{"formula": "Sr6Ag3AlSn2", "sg": "C2", "xc": "optB88-vdW", "remark": "doubtful: it includes the strain energy of another functional's geometry", "formation energy referenced to the Amm2 phases of Sr2AgAl and Sr2AgSn [meV atom⁻¹]": -4.021}
{"formula": "Ga6LaPd", "sg": "P4/mmm, No. 123", "xc": "r²SCAN", "remark": "doubtful", "DOS near E_F (about ±0.2 eV) [states/eV per atom]": 0.275}
{"formula": "NaCl-type CCr", "xc": "WC", "magnetic moment [μB per atom]": 0.65}
{"formula": "BaMgMoO6Sr", "sg": "F-43m, No. 216", "xc": "EV93", "remark": "doubtful", "hole effective mass m_h* harmonically averaged over directions [m_0]": 1.573}
{"formula": "Cu3Ir2Pt", "sg": "P-6m2, No. 187", "case": "+0.75% biaxial strain in the (0001) plane", "xc": "GGA-PBEsol", "DOS near E_F (about ±0.2 eV) [states/eV per atom]": 1.136, "energy difference ΔE with respect to the unstrained lattice [meV atom⁻¹]": 2.488, "direction-averaged in-plane stress σ_ip (positive for tension) [GPa]": 3.688}
{"formula": "CaPb2Se3SrTe", "sg": "Pm, No. 6", "xc": "HSEsol", "theoretical band gap [eV]": 1.92}
{"formula": "BiCa2OSbSr2", "sg": "I4mm, No. 107", "case": "+2% uniaxial strain along [001]", "xc": "r²SCAN+D4+SOC", "volume [Å³ per atom]": 28.3}
{"formula": "Au2CrO2", "sg": "P-3m1", "case": "+1% biaxial strain in the (0001) plane, other dimensions held", "xc": "DFT-LDA", "spin polarization near E_F [%]": 87.42, "largest local magnetic moment (spin contribution) [μ_B]": 2.522}
{"formula": "Hf2NbIn", "sg": "Cmmm", "xc": "r²SCAN", "volume [Å³ per atom]": 20.9}
{"formula": "FeGaPb", "sg": "F-43m, No. 216", "xc": "DFT-LDA", "remark": "not the ground state", "formation energy from the elements [eV/atom]": 0.29}
{"formula": "Nb2TaVW2", "sg": "Cmmm, No. 65", "xc": "GGA-PBEsol", "DOS near E_F (about ±0.2 eV) [states/eV per atom]": 1.022, "Voigt–Reuss–Hill shear modulus [GPa]": 67.54, "VRH-averaged elastic modulus E [GPa]": 184.4, "intraband plasma frequency ω_p (isotropic average) [eV]": 7.355, "direction-averaged resistivity scaling figure of merit (ρ_0λ) [10⁻¹⁶ Ω m²]": 5.866, "Voigt-Reuss-Hill Poisson ratio ν_VRH": 0.365}
{"formula": "Ba2GaO6V", "sg": "Fm-3m, No. 225", "xc": "GGA-PBEsol", "formation energy from the elements [eV/atom]": -2.62}